Simulation summary

Calculations on tetragonal Pb2SeTe(101) surface in I4_1/amd (11.2-Å-thick slab) with DFT-r2SCAN yield an electron affinity of 3.6 eV.
With DFT-r2SCAN, we obtain for a neutral missing hafnium atom (site 4 of 4) in trigonal Hf8Al4CN3 in P-3m1 (48-atom simulation cell, with respect to the elemental phases) a formation energy of 3.3 eV.